When the reaction [C2H3O2]* + Zr(NMe2)4 → NMe2* + [C2H3O2]Zr(NMe2)3 (Zr(NMe2)4 = tetrakis(dimethylamido)zirconium) at a full inhibitor layer of acetic acid (bound by AcOH + OH* → C2H3O2* + H2O; 3.4 per nm²) on non-crystalline SiO2 with 4.1 surface OH groups per square nanometer (simulation cell cross-section 1.45 nm²) is calculated with r²SCAN+rVV10 (remark: not checked against measurements; from a constrained structure, not a true saddle; one patch of a glass that a learned potential made; the slab has a lower form), the ΔE‡ relative to the separated reactants is -0.82 eV and the Ea from the adsorbed state is 0.27 eV.